Computed values

| Crystal | System | Method | Remark | Result |
|---|---|---|---|---|
| AlCl3 adsorbate on the clean (110) face of rutile-structured TiO2 | molecular adsorbate, areal density 0.87 nm⁻² | RPBE-D3//r2SCAN+rVV10 | not checked against measurements; depends on the slab's thickness; counts from the monomer, though the vapour can be largely dimers | adsorption energy (negative if bound) -2.00 eV |
| GaAs(100)-(2×2), ending in As-S pairs | surface S atom (bonded to As and 2 Ga; 0.4 Å below the surface's top heavy atom; one of 4 alike) | r2SCAN ΔSCF on r2SCAN+rVV10 geometries | its lab check passed, but had no case like this | core-level S 2p3/2 binding energy (from the vacuum level, calibrated to one measured line) 167.04 eV |